{"compound": "wurtzite AlN", "space_group": "P63mc", "system": "Ca on Al's site next to Li on Al's site, charge 0, spin 1/2, about C1 symmetry, nucleus: N with 4 Al at 1.88 to 1.90 Å, 3.49 Å from the atom with the most spin", "method": "HSE06", "a_iso(¹⁴N) [MHz]": 5.07, "¹⁴N dipolar HFCC A_dip (A∥ = A_iso + 2A_dip) [MHz]": 1.55, "¹⁴N NQCC [MHz]": 0.18, "quadrupole asymmetry parameter": 0.68, "net spin within the atom's Voronoi cell [electrons]": 0.027, "site-projected net spin of s character (PAW sphere) [electrons]": 0.002}
{"compound": "hydroxylated α-cristobalite SiO₂(101) (single silanols, 4.9 OH/nm²)", "system": "reaction O-Sn(NMe2)3* + H2 → O-SnH(NMe2)2* + HNMe2 (co-reactant's ligand exchange; following O-H* + Sn(NMe2)4 → O-Sn(NMe2)3* + HNMe2; the grafted Sn is bonded to one O of the surface), 1.63 nm² cell", "method": "HSE06-D3(BJ)//r2SCAN+rVV10", "remark": "not checked against measurements", "adsorption energy prior to reaction (negative values indicate binding) [eV]": -0.11, "reaction energy with reactants and products at infinite separation [eV]": -0.10, "energy of the adsorbed products relative to the separated reactants, prior to desorption [eV]": -0.60, "desorption energy of the gaseous byproduct [eV]": 0.49}
{"compound": "amorphous Ga-Zn-O with Ga:Zn = 2:1", "system": "Ga atom (with a share of the trapped electrons; neighbours O at 1.87, 1.89 and 1.92 Å; nearest metal Zn at 2.31 Å; 4.15 Å from the defect) at interstitial H (charge -1; as a hydroxyl; nearest metals Zn at 2.2 Å, Zn at 2.5 Å, Ga at 2.5 Å, Ga at 2.7 Å and Ga at 2.7 Å)", "method": "r2SCAN ΔSCF", "remark": "not checked against measurements; a learned potential made the glass; the structure isn't a minimum in HSE06; metals trap two of the electrons; includes a lasting rearrangement of the glass; without the cell's charged background, about 0.2 eV higher per unit of positive charge", "Ga 2p core-level shift (CLS) from the mean Ga binding energy in the pristine film [eV]": -1.05}
{"compound": "hexagonal Re", "space_group": "P6₃/mmc, #194", "system": "calcium diffusion via vacancies, on Re's site, paired with a vacancy of Re", "method": "PBEsol on r2SCAN geometries", "remark": "not checked against measurements", "migration barrier in all three dimensions [eV]": 1.95, "E_saddle,max (solute hops) − E_min (solute–vacancy pair) [eV]": 0.01}
{"compound": "the aqueous oxidation of the Si-H bond of SiH(GeH3)2-H (a cluster model of SiGe) by H2O2 with F⁻", "system": "3 further explicit waters, etchant at 1 mol/L, its parts already together, multistep oxidation", "method": "ωB97M-V/C-PCM//B3LYP-D4", "remark": "this method missed its lab check", "reactant-complex free energy at 25 °C, referenced to the free reactants [kJ/mol]": 32.4, "Gibbs free energy of the first transition state (Si-O bond formation and 2 H transfers) relative to the separated reactants at 25 °C [kJ/mol]": 75.3, "ΔG_IM relative to the sum of the isolated reactants (adduct intermediate, T = 25 °C) [kJ/mol]": 64.2, "G(TS2) − G(separated reactants) for H–O bond making, Si–H and O–O bond breaking and H transfer at 25 °C [kJ/mol]": 124.7, "ΔG of the product complex vs. separated reactants (25 °C) [kJ/mol]": -385.2}
{"compound": "diffusion of the pair of substitutional S and a vacancy on Al sites in bulk CsCl-type NiAl", "method": "RPBE", "remark": "not checked against measurements; the defect's lowest form includes an antisite, and might come apart", "migration energy [eV]": 1.93}
{"compound": "clean Cu(100)", "system": "surface Cu atom (bonded to 8 Cu, and to 2 C of the adsorbate; 0.1 Å above the adsorbate-free surface's top heavy atom) beside intact adsorbed acetylacetone (enol), coverage 0.99 per nm²", "method": "r2SCAN+rVV10", "d_min(Cu–Cu) [Å]": 2.48, "maximum bond distance r_max(Cu–Cu) [Å]": 2.68, "minimum substrate–adsorbate bond length d(Cu–C) [Å]": 2.23, "length of the longest copper–carbon bond to the adsorbed species [Å]": 2.37}
{"compound": "GaAs(110) surface without adsorbates", "system": "reaction H2Se(g) → SeH* + H* (dissociative adsorption; SeH goes to the Ga atom and H to the As atom) at two bonded surface atoms (bare Ga and bare As), 1.35 nm² cell", "method": "RPBE//r2SCAN+rVV10", "remark": "r2SCAN+rVV10 missed its lab check on barriers", "activation barrier relative to the adsorbed state [eV]": 0.73, "saddle-point energy relative to the separated reactants [eV]": 0.49, "ΔE‡_rev [eV]": 0.96}
{"compound": "amorphous indium gallium zinc oxide with an atomic ratio of In:Ga:Zn = 1:3:2", "system": "O atom (bonded to 2 Ga and 2 Zn; 2.50 Å from the defect) at an O vacancy holding two H (charge 0; as two H on metals; the missing O was bonded to 1 Ga and 3 Zn; nearest metals Zn at 1.7 Å, Zn at 2.0 Å, Ga at 2.3 Å, Zn at 2.9 Å and Ga at 3.2 Å)", "method": "HSE06 on r2SCAN geometries", "remark": "such values missed their lab check; a learned potential made the glass", "nuclear quadrupole coupling constant C_Q of ¹⁷O [MHz]": 3.14}
{"compound": "otherwise H-terminated GaN(0001)", "system": "reaction NH3(g) + CH3* → NH2* + CH4(g) (exchange with a surface group; the molecule's H atom bonds to the surface group's C atom, and the rest of the molecule stays on the surface) at a surface Al atom next to Ga, H on three top atoms in four, a neighbouring Ga bears H, 1.05 nm² cell", "method": "transition-state theory on rev-vdW-DF2//r2SCAN+rVV10", "remark": "not checked against measurements", "base-10 logarithm of the per-site rate (s⁻¹, per free site) of barrier crossing from the gas at 1 Torr and 700 °C": 4.9, "base-10 logarithm of the per-site rate (s⁻¹, per free site) of barrier crossing from the gas at 1 Torr and 900 °C": 4.5, "base-10 logarithm of the per-site rate (s⁻¹, per free site) of barrier crossing from the gas at 1 Torr and 1100 °C": 4.2, "log10 k (s⁻¹) for barrier crossing from the adsorbed state, 700 °C": 7.4, "log10 k (s⁻¹) for barrier crossing from the adsorbed state, 900 °C": 8.4, "log10 k (s⁻¹) for barrier crossing from the adsorbed state, 1100 °C": 9.1}
{"compound": "ScBr₃* + H* → ScBr₂* + HBr* reaction on Al/Sc-terminated Al₃Sc(111) predosed to 10.3 H per nm²", "system": "1.16 nm² cell", "method": "harmonic transition-state theory on RPBE//rev-vdW-DF2", "remark": "the layer rearranges into a higher form than its reference, and a lower one may exist; the path's real top is probably higher; only an estimate, as no saddle converged; may be too fast, as any rise to the separated fragments isn't counted", "log10(k_f/s⁻¹) at 200 °C, per site at unit coverages": -8.8, "log10(k_f/s⁻¹) at 300 °C, per site at unit coverages": -4.9, "log10(k_f/s⁻¹) at 400 °C, per site at unit coverages": -2.1}
{"compound": "bare β-Si3N4(0001)", "system": "surface Si atom (bonded to 3 N, and to N of the adsorbate; 0.2 Å below the adsorbate-free surface's top heavy atom; Si-N 1.73 to 1.76 Å, Si-adsorbate N 1.81 Å) beside intact adsorbed SiH2(NEt2)2, coverage 0.67 per nm²", "method": "PBEsol ΔSCF on r2SCAN+rVV10 geometries", "remark": "its lab check passed, but had no case like this; the surface is metastable, as it has a lower form; partly dissociated, with a bond stretched by over 18%; at best metastable, as a reacted form is lower", "BE(Si 2p3/2) relative to E_vac of the surface prior to adsorption (single-line experimental calibration) [eV]": 107.52, "Si 2p3/2 relative binding energy (substrate line set to zero) [eV]": 0.79}
{"compound": "α-quartz GeO₂", "space_group": "P3₁21, #152", "system": "substitutional nitrogen impurity at the oxygen site, net spin 1 μB at charge +2 and 2 μB at charge +1, in a metastable form at charge +1", "method": "HISS", "remark": "it has rearranged away from the named sites; the same atoms are lower as another defect; a lower electronic state was found; such values missed their lab check", "lattice relaxation energy in charge state +2, starting from the relaxed structure of charge state +1 [eV]": 2.05, "Huang–Rhys factor in charge state +2, starting from the geometry of charge state +1": 87, "effective phonon frequency ħΩ for charge state +2 in the +2/+1 configuration coordinate diagram [meV]": 21, "lattice relaxation energy in charge state +1, starting from the relaxed structure of charge state +2 [eV]": 2.34, "Huang–Rhys factor in charge state +1, starting from the geometry of charge state +2": 140, "effective phonon frequency ħΩ for charge state +1 in the +2/+1 configuration coordinate diagram [meV]": 15}
{"compound": "hydroxylated monoclinic HfO₂ (1̄11) facet with 2.3 terminal OH and 2.3 μ-OH groups per nm²", "system": "C atom (in C2CoNO3; bonded to O and Co; one of 2 alike) of the adsorbed product of the step Co(CO)3(NO) → Co(CO)2(NO)* + CO, coverage 0.76 per nm²", "method": "r2SCAN ΔSCF on r2SCAN+rVV10 geometries", "remark": "not checked against measurements; the product may have lower forms; less sure, as electrons probably drifted into a level that the hole pulls down", "XPS chemical shift of C 1s vs. C bonded to O and Co in the free Co(CO)₃(NO) molecule [eV]": -1.83, "C 1s final-state shift referenced to the C bonded to Co and O in Co(CO)₃(NO)(g) [eV]": -1.27}
{"compound": "Si(110):H", "system": "reaction H* + H* → H2(g) (recombinative desorption) at two top atoms that face each other across a trough (Ge-H and Ge-H), 1.25 nm² cell", "method": "transition-state theory on rev-vdW-DF2//r2SCAN+rVV10", "remark": "r2SCAN+rVV10 missed its lab check on barriers", "log10 k (k in s⁻¹) at 400 °C": 2.0, "log10 k (k in s⁻¹) at 600 °C": 4.9, "log10 k (k in s⁻¹) at 800 °C": 6.8, "log10 k (k in s⁻¹) at 1000 °C": 8.0}
{"compound": "heavily tin-doped InAs (F-43m, 1.1×10²¹ dopant atoms/cm³ on 6.25% of the arsenic sites)", "system": "periodic array of neutral dopants, at the undoped r2SCAN+rVV10 lattice, no spin-orbit coupling", "method": "LAK on r2SCAN geometries", "remark": "the same calculation in HSE06 missed its lab check; the band is ill-defined at some k-points; the mass is rough, as the band is strongly mixed", "hole conductivity effective mass [m₀]": 0.498, "bare plasma frequency ω_p [eV]": 1.75}
{"compound": "cubic (zinc-blende) ZnS(110) with a 1:1 H₂S:top-layer Zn ratio, one third of the H₂S split to SH + H", "system": "F atom (in F5W; bonded to W; F-W 1.88 Å) of the adsorbed product of the step S-H* + WF6 → S-WF5* + HF, coverage 0.82 per nm²", "method": "PBEsol ΔSCF on r2SCAN+rVV10 geometries", "remark": "its lab check passed, but had no case like this; the surface is metastable, as it has a lower form; the product may have lower forms; less sure, as electrons probably drifted into a level that the hole pulls down", "BE(F 1s) relative to E_vac of the surface prior to adsorption (single-line experimental calibration) [eV]": 689.16}
{"compound": "Zr at the Cu(111)/h-BN interface (coherent, 2 BN layers)", "system": "one solute atom per 0.66 nm², matched at 1:1 surface cells, rotated by 0°, BN strained by 0.7% and 0.7%", "method": "rev-vdW-DF2", "remark": "the same calculation in r2SCAN missed its lab check; an idealized interface, with no sites tried inside the BN; includes a transfer of charge that parted faces wouldn't have", "Rice-Wang ΔW_sep per solute, solute retained on the cleaved BN surface (< 0 embrittling) [eV]": 5.10}
{"compound": "amorphous In-Ga-O with In:Ga = 1:5", "system": "O atom (bonded to 3 Ga; 3.92 Å from the defect) at an O vacancy (charge +2; the missing O was bonded to 3 Ga; nearest metals Ga at 1.6 Å, Ga at 2.0 Å, Ga at 2.1 Å, In at 2.9 Å and Ga at 3.6 Å)", "method": "r2SCAN", "remark": "such values missed their lab check; a learned potential made the glass", "nuclear quadrupole coupling constant C_Q of ¹⁷O [MHz]": 6.27, "η (EFG)": 0.17}
{"compound": "the reaction SiH2Cl2* → SiH2Cl* + Cl* on Si-terminated TaSi2(10-12) precovered with 7.9 Br per nm²", "system": "1.53 nm² cell", "method": "harmonic transition-state theory on RPBE//rev-vdW-DF2", "remark": "the layer has a lower arrangement that the search missed; the surface itself rearranges; the layer rearranges into a higher form than its reference, and a lower one may exist; may include a further rebuilding of the surface; only an estimate, as no saddle converged", "log10(s_r) at 300 °C, with s_r the reactive sticking coefficient without blocking by the layer": -36.9}
{"compound": "the aqueous equilibrium [Si(C2O4)2(OH)2]²⁻ + C2H2O4 ⇌ [Si(C2O4)3]²⁻ + 2 H2O", "system": "ligand, in any protonation state: oxalate", "method": "ωB97M-V/SMD//B3LYP-D4 with 12 explicit outer waters", "remark": "not checked against measurements, and ωB97M-V/SMD's mean absolute error on binding constants is 2.5 log units", "log_10 K (25 °C)": 2.5, "standard Gibbs free energy of reaction at 25 °C [kJ/mol]": -14.2}
{"compound": "N dangling bond (backed by two Si) with O in place of the N near the interface of SiO2 on Si3N4", "system": "0.4 Å into the amorphous Si3N4 from interface 1", "method": "HSE06", "remark": "one site in one model; shallow levels aren't counted", "lowest-formation-energy charge state across the whole amorphous Si₃N₄ band gap [e]": 0.00}
{"compound": "β-Ga₂O₃", "space_group": "C2/m, #12", "system": "substitutional chlorine impurity at the oxygen site next to a substitutional calcium impurity at the gallium site, charge +2, spin 1, on the Ga site with 4 O at a mean 1.84 Å and the O site with 3 Ga at a mean 1.91 Å, about C1 symmetry, nucleus: O with 2 Ga at 1.89 to 2.00 Å and 1 Ca at 2.18 Å, with the most spin", "method": "HSE06", "smallest-magnitude principal value of the ¹⁷O hyperfine tensor [MHz]": 35.4, "¹⁷O principal hyperfine coupling constant (middle by magnitude) [MHz]": 36.6, "oxygen-17 hyperfine interaction tensor eigenvalue farthest from zero [MHz]": -152, "core contribution to the ¹⁷O Fermi contact term [MHz]": 53.2}
{"compound": "amorphous In-Zn-O with In:Zn = 1:3", "system": "H atom (neighbours Zn at 1.75 Å (which has 3 O), In at 1.87 Å (3 O); nearest O at 2.41 and 2.55 Å) at an O vacancy holding two H (charge 0; as two H on metals; the missing O was bonded to 3 In and 1 Zn; nearest metals In at 1.7 Å, Zn at 2.3 Å, In at 2.4 Å, In at 2.7 Å and In at 3.6 Å)", "method": "HSE06 on r2SCAN geometries", "remark": "such values missed their lab check, which had only other elements; a learned potential made the glass", "²H quadrupole coupling constant C_Q [MHz]": 0.061, "η (EFG)": 0.30}
{"compound": "unmodified TiN (100) surface", "system": "ordered monolayer of the carboxylic acid C8H8O2 (R-COOH → RCOO* + ½ H2, R = benzyl), 3.74 molecules per nm², 1 per cell", "method": "rev-vdW-DF2", "remark": "this kind of calculation missed its lab check; such changes were mostly too negative", "work function change upon coating [eV]": 0.40}
{"compound": "reaction Ir(acac)(CO)2(g) + 27/4 O2(g) → Ir(s) + 7 CO2(g) + 7/2 H2O(g)", "system": "acac: acetylacetonate", "method": "r2SCAN+rVV10//rev-vdW-DF2", "remark": "this method missed its lab check, putting depositions too far uphill", "ΔE_rxn (electronic) [eV]": -28.27, "free energy of reaction, ΔG_r, at 200 °C and a partial pressure of 1 bar for each gas [eV]": -29.67, "free energy of reaction, ΔG_r, at 300 °C and a partial pressure of 1 bar for each gas [eV]": -29.98, "free energy of reaction, ΔG_r, at 400 °C and a partial pressure of 1 bar for each gas [eV]": -30.30}
{"compound": "the gas-phase reaction NiCl2 + H2 → NiHCl + HCl", "method": "transition-state theory on CCSD(T)//ωB97M-V", "remark": "not checked against measurements; the saddle lies below the separated products; the program warned about an electronic state; a large T1 diagnostic; oxidative addition wasn't searched", "log10(k_obs/s⁻¹) under pseudo-first-order conditions, 100 Pa co-reactant, 200 °C": -7.7, "log10(k_obs/s⁻¹) under pseudo-first-order conditions, 100 Pa co-reactant, 300 °C": -5.4, "log10(k_obs/s⁻¹) under pseudo-first-order conditions, 100 Pa co-reactant, 400 °C": -3.7}
{"compound": "Mo/Si-terminated tetragonal MoSi₂(110) surface with subsurface interstitial Cl", "system": "1.9 Cl atoms/nm², most stable site 2.15 to 4.3 Å deep", "method": "rev-vdW-DF2", "remark": "this method missed its lab check on pure metals; metastable, as a structure with a displaced host atom lies over 1 eV lower", "Cl absorption energy relative to gas-phase HCl − ½ H₂ (negative = exothermic) [eV]": 7.69, "energy relative to the Cl adatom [eV]": 9.13}
{"compound": "one adsorbed F atom on an Rh(111) substrate", "method": "PBEsol", "nearest-neighbour distance to Rh at the preferred adsorption site [Å]": 2.22, "vertical adatom height in the most favourable adsorption site, referenced to the clean surface's outermost atom [Å]": 1.59, "net atomic charge from Bader analysis at the most stable site [e]": -0.60, "adatom spin moment magnitude (Hirshfeld) at the preferred adsorption site [μB]": 0.00}
{"compound": "gaseous Ru(SiCl2F)F4", "method": "ωB97M-V//ωB97X-D3(BJ)", "remark": "a species has a lower, rearranged form", "ground-state multiplicity": 4}
{"compound": "theta-Al₂O₃", "space_group": "C2/m, #12", "system": "substitutional nitrogen impurity at the oxygen site, on the O site with 3 Al neighbours at a mean 1.83 Å, net spin 1 μB at charge +2 and 0 μB at charge +1, in a metastable form at charge +1", "method": "DD-r2SCAN", "remark": "such values missed their lab check", "PL FWHM (0 K, electron capture, initial charge +2) [eV]": 0.71}
{"compound": "hexagonal GaN", "system": "gallium-site vacancy next to a substitutional indium impurity at the gallium site, charge 0, spin 3/2, about Cs symmetry, nucleus: Ga with 4 N at 1.92 to 1.95 Å, 5.2 Å from the atom with the most spin, mean of 2 alike", "method": "r2SCAN on HSE06 geometries", "nuclear quadrupole coupling constant (NQCC) of gallium-69 [MHz]": 10.3, "net spin within the atom's Voronoi cell [electrons]": -0.007}